Computed values

Within r²SCAN on HSE06 geometries, a Rh substitutional on Ga in InGaZnO<sub>4</sub> in #10 (Ga and Zn ordered in rows, charge -1, spin 1/2, about Cs symmetry, nucleus: O with 2 Ga at 1.87 to 2.15 Å and 2 Zn at 1.99 Å, 3.67 Å from the atom with the most spin) (remark: in a test radical the isotropic part was over 25% off the all-electron value) is found to have a ¹⁷O isotropic hyperfine coupling constant of -10.7 MHz and a ¹⁷O dipolar hyperfine coupling T (A∥ = a<sub>iso</sub> + 2T) of -1.36 MHz.

Within ωB97M-V/SMD//B3LYP-D4, the wet chemical oxidation of the Ge-Si bond in SiGe (cluster model GeH<sub>2</sub>(OH)-SiH<sub>3</sub>) by ClO⁻ in water (microsolvated by 3 additional H2O, etchant at 1 M, multistep oxidative route, not the lowest identified) (remark: this method missed its lab check; only the oxidant's O transfer was searched, and its Cl transfer may be much faster; ωB97M-V's barriers for Ge and SiGe are far above those from measured etch rates) is found to have a ΔG‡(25 °C, largest rise from reactants or any earlier minimum) of 50.0 kJ/mol.

Within rev-vdW-DF2, a 3-atom Mn cluster on the bare, p(2×2)-reconstructed Si(100) surface with buckled dimers (lowest total energy among the structures sampled, no cluster-surface reaction) (remark: the same calculation in r2SCAN+rVV10 missed its lab check; an atom lies within the surface; the intact adatom is only metastable; the flat form isn't level) is found to have an E<sub>b</sub> = [n E<sub>adatom</sub>/slab − E<sub>cluster</sub>/slab − (n − 1) E<sub>slab</sub>]/n of 0.15 eV.

an extra F atom in amorphous TiN (mean over cells, most stable site half filled in equilibrium with ideal F2 gas) was studied in RPBE on rescaled r²SCAN geometries (remark: not checked against measurements; the glass itself settled at a site, which makes this unsure; a most stable site has a host atom moved to another place, and a lower one may have been missed; a cell of the glass isn't fully settled; a learned potential made the glass), where its log₁₀(p/bar) of the gas at 25 °C equals -137.0, its log₁₀(p/bar) of the gas at 100 °C equals -107.8 and its log₁₀(p/bar) of the gas at 400 °C equals -56.2.

Within r²SCAN+rVV10, the reaction N2H4 → NHNH2* + H* (dissociative adsorption) on clean anatase TiO<sub>2</sub>(101) (lateral cell size 1.16 nm²) (remark: charges from the smooth valence density) is found to have an AIM charge of the reacting Ti atom in the transition structure of 2.25 e, an AIM charge of the reacting O atom in the transition structure of -1.21 e, an AIM charge of the reacting N atom in the transition structure of -0.83 e and an AIM charge of the reacting H atom in the transition structure of 0.60 e.

the aqueous reaction between HF and SiH<sub>3</sub>-Cl that breaks the Si–Cl bond (extra explicit waters: 3, etchant: 1 M, mechanism: associative) was studied in PBE0-D3(BJ)/SMD//B3LYP-D4 (remark: this method missed its lab check; the change with temperature is unreliable), where its log10 of the per-bond transition state theory rate in s⁻¹ at 80 °C in 1 M etchant equals 7.7.

Within LAK on r²SCAN geometries, an O atom (bonded to 2 Ga and 1 Zn; 3.94 Å from the defect) at interstitial H (charge +1; as a hydroxyl; nearest metals Ga at 2.4 Å, Ga at 2.4 Å, Ga at 2.6 Å, Zn at 2.7 Å and Zn at 3.1 Å) in amorphous GaZnO_x (Ga/Zn = 5/1) (remark: such values missed their lab check; a learned potential made the glass; the sign means little, as η is near 1) is found to have a ¹⁷O quadrupolar coupling constant C_Q of -3.59 MHz.

An O atom (neighbours Ga at 1.90 Å (which has 5 O), Zn at 1.99 Å (4 O), Zn at 2.08 Å (5 O), In at 2.48 Å (6 O)) in a-In–Ga–Zn–O with cation ratio In:Ga:Zn = 3:1:2 (defect-free, melt-quenched sample 5, broadened by 1 eV, energy scale aligned to the experimental peak of ZnO) was studied in LAK with a full core hole on r²SCAN geometries (remark: not checked against measurements; a learned potential made the glass), where its peak absorption cross section at the oxygen K edge (1st peak out of 2) equals 1.28 Mb and its σ<sub>peak</sub> (O K-edge, 2nd of 2 peaks) equals 0.72 Mb.

Within r²SCAN+rVV10, the etch step *OH + *OH → *O + H2O(g) (H2O forming from OH and a neighbouring OH; once the site has reacted with 2 HF) on bare α-Al2O3(1-102) (1.22 nm² cell) (remark: not checked against measurements; a better way to the gas may need less; the initial surface may have a lower form) is found to have an effective barrier (largest energy rise from an earlier to a later state along the pathway, including desorption) of 4.11 eV.

Within r2SCAN, near-interfacial O_i defect in an a-ZrO<sub>2</sub>/a-Al<sub>2</sub>O<sub>3</sub> stack (1.2 Å from interface 2 inside amorphous Al<sub>2</sub>O<sub>3</sub>, coordinated by 1 Al + 1 O + 1 Zr in the 0 charge state and by 2 Al + 1 Zr in the -2 state) (remark: one site in one model; a metastable level in HSE06; the defect moves or rebonds away from this site; not converged with the cell's size; its depth differs with its charge; the same calculation in HSE06 missed its lab check) is found to have a -1/-2 CTL referenced to the VBM of amorphous ZrO<sub>2</sub> of 1.09 eV.

Within DD-r²SCAN, Mg on Si's site next to P on Si's site in beta-Si3N4 in P63/m (in its lowest form at each charge) (remark: not checked against measurements) is found to have a relaxation volume in charge state +1 with the Fermi level at the valence band maximum of 6.7 Å³ and a relaxation volume in charge state +1 with the Fermi level at the conduction band minimum of 8.9 Å³.

interstitial H near the Ge(110)/GeO<sub>2</sub> interface (4.8 Å deep in the amorphous GeO<sub>2</sub> measured from interface #2, number of O bonds 1 for charge +1 e and 1 for charge -1 e) was studied in HSE06 (remark: one site in one model; the H stays a proton, with its electrons on the stack's own atoms; its depth differs with its charge), where its net spin moment of the cell at charge -1 equals 0.00 Bohr magnetons, its H–O bond length, the shortest bond of the H atom, in charge state -1 equals 0.981 Å and its IAO-based partial atomic charge on H at total charge -1 equals 0.32 e.

Within HSE06, Mg on Hf's site next to interstitial H in HfZrO4 in Pc (net spin 1 μB at charge 0 and 0 μB at charge -1, in a metastable form at charge -1) (remark: one charge is never the lowest (negative U); from an extrapolated curve; such barriers missed their lab check, and real ones can be far lower) is found to have a Marcus barrier height for electron trapping at the defect with charge 0 of 2.08 eV.

Within G0W0@ωB97X-D3(BJ)//ωB97X-D3(BJ), gaseous GeMe3(SMe) (name: (methanethiolato)trimethylgermane) is found to have an ionisation energy of occupied level 1, counted from the highest, degenerate levels grouped of 8.7 eV, an ionisation energy of occupied level 2, counted from the highest, degenerate levels grouped of 10.1 eV, an ionisation energy of occupied level 3, counted from the highest, degenerate levels grouped of 10.8 eV, an ionisation energy of occupied level 4, counted from the highest, degenerate levels grouped of 12.4 eV, an ionisation energy of occupied level 5, counted from the highest, degenerate levels grouped of 13.9 eV and an ionisation energy of occupied level 6, counted from the highest, degenerate levels grouped of 14.4 eV.

a Si dangling bond (backed by three Si) near the interface of HfO2 on Si(001) (0.6 Å into the Si from interface 1, the upper (001) face of Si against HfO2, total charge 0, reaction: Si• + NH3 → Si-NH2 + H) was studied in r²SCAN+rVV10 (remark: one path at one site in one model; the bonds that change differ from those named; the released atom ends up bonded, not free; not checked against measurements), where its energy at the top of the minimum-energy path relative to the unreacted neutral dangling bond and isolated NH<sub>3</sub> equals 1.11 eV.

The etch step (*CH2)SiF(CH3)2 + HF(g) + H2O(g) → *CH3 + H2O(g) + SiF2(CH3)2(g) (HF breaking the last Si-C back bond, with H2O as the proton's relay) on (101) surface of α-cristobalite SiO<sub>2</sub> with a single-silanol density of 4.9 nm⁻² (1.63 nm² slab model) was studied in HSE06-D3(BJ)//r²SCAN+rVV10 with a ωB97M-V cluster correction (remark: r2SCAN+rVV10 missed its lab check on barriers), where its energy barrier from the adsorbed reactants to the transition state equals 2.05 eV, its ΔE<sub>TS</sub> vs. isolated reactants equals 0.85 eV and its reverse barrier from the adsorbed products equals 2.95 eV.

A Mg atom (bonded to 6 C, and to N of the surface) of intact adsorbed MgCp2 on bare TiN(100) (coverage 0.86 per nm²) was studied in PBEsol ΔSCF on r²SCAN+rVV10 geometries (remark: not checked against measurements; partly dissociated, with a bond stretched by over 18%), where its core-level Mg 2p3/2 binding-energy shift (relative to Mg bonded to 10 C in gaseous MgCp2, after adding the adsorbate-free surface's work function) equals -2.33 eV.

Randomly placed In atoms on Si sites in NiSi in Pnma (12.0 per 100 lattice sites, or 24% of the Si sites) was studied in PBEsol (remark: a cell changed shape, which a film might not allow), where its typical nearest-neighbour In–In separation equals 3.10 Å, its typical separation of In from its nearest Si neighbour equals 2.85 Å, its typical separation of In from its nearest Ni neighbour equals 2.47 Å, its typical nearest-neighbour Si–Si separation equals 2.70 Å, its typical separation of Si from its nearest Ni neighbour equals 2.26 Å and its typical nearest-neighbour Ni–Ni separation equals 2.58 Å.

The reaction Si-O + HBr → Si-Br + H-O of one molecule with one Si-O bond in amorphous Hf<sub>2</sub>Si<sub>2</sub>O<sub>5</sub>N<sub>2</sub> network (at one 1.6 Å bond picked for a low transition state and for a low product, with the attacked Si bonded to 3 O and 1 N, and the leaving O to 1 Si and 1 Hf at an angle of 137° to the bond) was studied in transition-state theory on r²SCAN+rVV10 (remark: not checked against measurements; a learned potential made the glass; other bonds change too; the highest of 2 saddles; includes the molecule's move from another atom, where it may react more easily; rough, as the saddle's unstable mode wasn't resolved; the attacked bond doesn't fully break; no tunnelling or back reaction), where its log10 of the frequency factor in s⁻¹ at 25 °C, zero-point term included equals 11.6, its log10 of the frequency factor in s⁻¹ at 400 °C, zero-point term included equals 12.0 and its log10 of the frequency factor in s⁻¹ at 900 °C, zero-point term included equals 12.0.

Within r²SCAN+rVV10, the reaction OH(surface) + HBr(g) → Br(surface) + H2O(g) on hydroxylated MgO(111), with 13.1 bridging OH per nm², after replacing 3.3 OH per nm² by Br (0.92 nm² cell) (remark: not checked against measurements) is found to have a mean ΔE<sub>rxn</sub> from zero up to this coverage of -0.11 eV and an average reaction energy from 1.1 per nm² to this coverage of 0.04 eV.

Within HSE06, defect complex V_O + 2 F near the heterointerface of a monoclinic HfO<sub>2</sub>(001) film on amorphous SiO<sub>2</sub> (distance to interface 1 = 2.5 Å, in m-HfO<sub>2</sub>) (remark: one site in one model; not checked against measurements) is found to have a binding energy (positive if bound) relative to 2 separate atoms of interstitial F 3.4 Å into the monoclinic HfO2 (Fermi level at the VBM of monoclinic HfO2) of 7.24 eV, a binding energy (positive if bound) relative to 2 separate atoms of interstitial F 3.4 Å into the monoclinic HfO2 (Fermi level at mid-gap of monoclinic HfO2) of 5.27 eV and a binding energy (positive if bound) relative to 2 separate atoms of interstitial F 3.4 Å into the monoclinic HfO2 (Fermi level at the CBM of monoclinic HfO2) of 0.19 eV.

Within LAK on r²SCAN geometries, a Zn atom (neighbours O at 1.95, 2.09, 2.14 and 2.46 Å; H at 1.67 Å; nearest metal Zn at 2.88 Å; 1.67 Å from the defect) at an O vacancy holding one H (charge +1; as H on metal; the missing O was bonded to 1 Ga and 2 Zn; nearest metals Zn at 1.7 Å, Zn at 2.0 Å, Ga at 2.9 Å, Ga at 3.0 Å and Ga at 3.4 Å) in amorphous Ga-Zn oxide (Ga:Zn = 1:1) (remark: such values missed their lab check; a learned potential made the glass) is found to have a QCC C_Q for Zn-67 of 16.0 MHz and an asymmetry parameter of the nuclear quadrupole interaction of 0.80.

Within PBEsol, Co in #194 ((10-10) biaxial tension, equal in-plane strains, zero out-of-plane normal stress) (remark: past the first instability in PBEsol) is found to have a d(Co–Co) of the most stretched bond at a biaxial strain of 8% of 2.654 Å, a d(Co–Co) of the most stretched bond at a biaxial strain of 10% of 2.703 Å, a d(Co–Co) of the most stretched bond at a biaxial strain of 11.4% of 2.738 Å, a d(Co–Co) of the most stretched bond at a biaxial strain of 12% of 2.752 Å, a d(Co–Co) of the most stretched bond at a biaxial strain of 13% of 2.777 Å and a d(Co–Co) of the most stretched bond at a biaxial strain of 14% of 2.801 Å.

A C atom (bonded to 3 H and N; one of 2 alike) of intact adsorbed HNMe2 on pristine monoclinic HfO<sub>2</sub>(001) (adsorbed at an areal density of 0.95/nm²) was studied in r²SCAN ΔSCF on r²SCAN+rVV10 geometries (remark: not checked against measurements; the surface is metastable, as it has a lower form), where its C 1s CLS referenced to C bonded to 3 H and N in free HNMe2 molecule equals 0.14 eV, its initial-state part of the C 1s shift (relative to C bonded to 3 H and N in gaseous HNMe2) equals 1.41 eV and its final-state (screening) part of the C 1s shift (relative to C bonded to 3 H and N in gaseous HNMe2) equals -1.27 eV.